{"compound": "zinc-blende GaAs", "space_group": "F-43m, No. 216", "method": "PBE+D3", "remark": "doubtful: the gap is so narrow that the bands may be inverted", "hole effective mass (harmonic mean over directions) [m0]": 0.044, "experimental value": "hole mass = 0.5 m_e (averaged)"}
{"compound": "IrCu", "space_group": "Pmmn", "method": "r2SCAN", "near-Fermi-level density of states (DOS, window half-width ≈ 0.2 eV) [states/eV per atom]": 0.985, "Fermi velocity averaged over the Fermi surface [10⁵ m/s]": 3.010, "VRH shear modulus G [GPa]": 90.71, "Young's modulus E in the Hill approximation [GPa]": 241.0, "orientationally averaged unscreened plasma frequency [eV]": 5.334, "directionally averaged resistivity–mean free path product [10⁻¹⁶ Ω m²]": 7.676}
{"compound": "NiCl", "space_group": "Fm-3m", "method": "PBE", "calculated energy gap [eV]": 0.00}
{"compound": "A15 Mo₃Si", "space_group": "Pm-3n, No. 223", "method": "LDA", "heat of formation [eV atom⁻¹]": -0.37, "experimental value": "formation enthalpy = -116.4 kJ/mol (cubic)"}